DFT results

Compound  Symmetry  System  Method  Remark  Result
tausonite (SrTiO3)  -  Ca-for-Sr substitution, 1 of 8 replaced  PBEsol  doubtful: the cell's symmetry or starting geometry may have kept it from a lower structure  substitution energy 0.38 eV
barium copper phosphide BaCuP  P63/mmc  -  PBE  -  density of states within about 0.4 eV of the Fermi energy 0.212 states/eV per atom
barium strontium indium oxide Ba3SrIn4O10  P1  -  HSE06@PBE  -  calculated band gap 2.13 eV
GeSi2N4  I-42d  Al-for-Ge substitution, 1 of 4 replaced  r2SCAN  doubtful: it includes the strain energy of another functional's geometry  substitution energy -1.55 eV
Ti4C3N  Pm-3m  -  PBEsol  -  ΔE_f -1.21 eV atom⁻¹
indium gallium aluminum oxide In2GaAlO6  P-6m2  Mg-for-In substitution, doped with 16.7% magnesium  PBEsol  -  unit cell dimension a 3.279 angstrom; c-axis length 11.92 angstrom; mean distance between the dopant and its 6 nearest neighbours 2.133 angstrom; per-atom volume change ΔV/V_0 -1.361 %
cadmium mercury sulfide CdHgS2  Pmn21  (110) slab, film thickness 14.6 Å  PBE+D3(BJ)  -  electron affinity χ 4.81 eV
intermetallic Ni5Li4Ga(110) surface  P4/m  film thickness 17.5 Å  PBE  -  surface formation energy 1.22 J m-2
baddeleyite (ZrO2)  -  F-for-O substitution (3-fold site), 1 of 16 replaced  WC  doubtful: it includes the strain energy of another functional's geometry  substitution energy 1.04 eV
WC-type WN(11-20) surface  -  film thickness 14.4 Å  PBE  -  density of states within about 0.2 eV of the Fermi energy 0.526 states/eV per atom
TlGaSSe  P-6m2  -  rVV10  -  unit cell dimension a 3.940 angstrom; c-axis length 16.16 angstrom
VWGe2Si2  Cmmm  (010) surface, 8.0 Å film  PBE  -  average nearest-neighbor distance 2.554 angstrom; separation of the film's two opposite outermost atomic planes 7.183 angstrom; minimum interatomic distance 2.413 angstrom
intermetallic Zr3Cu2Au2Pb2  Amm2  -  optB88-vdW  -  cell volume per atom 20.0 Å3/atom
Zn6Te2S3Se  Pmm2  -  LDA  -  ΔE_f -0.68 eV atom⁻¹
Sc3Al2N5  C2/m  -  PBEsol  -  ΔE_f -1.72 eV atom⁻¹
willemite-II Si3N4  -  neutral Si antisite on the N site, 28-atom host supercell  LDA  -  net spin magnetization integrated over the cell 0.999 μB; largest single-site spin moment (m_max) 0.169 μB
WAsBr  -  P-for-As substitution in a sheet, at an equibiaxial in-plane strain of +2%, 1 of every 12 replaced  HSE06  -  calculated largest spacing between adjacent energy levels near the Fermi level 1.395 eV; calculated energy gap between occupied and unoccupied states 1.395 eV
chalcopyrite-type ZnSnSb2(110) surface  -  film thickness 8.9 Å  PBEsol  -  ionization potential 4.52 eV
niobium telluride Nb3Te4  P63/m  -  SCAN  -  density of states within about 0.4 eV of the Fermi energy 0.392 states/eV per atom
strontium hafnium titanium oxide Sr2HfTiO6  I4/m  (100) slab, film thickness 11.2 Å  PBE+U  doubtful: it includes the strain energy of another functional's geometry  surface formation energy 1.17 J m-2
magnesium zinc sulfide MgZn2S3  Cm  -  SCAN  -  calculated band gap 3.14 eV
Ta  Im-3m  substitutional In dopant, 1 of 32 replaced  PBE  doubtful  substitution energy 0.49 eV
ZnO  F-43m  (110) surface, 4.8 Å film  PBEsol+U  doubtful: it includes the strain energy of another functional's geometry  surface formation energy 1.12 J m-2
TiTaSi2  P-6m2  (11-20) surface, 8.7 Å film  PBEsol  -  surface formation energy 2.12 J m-2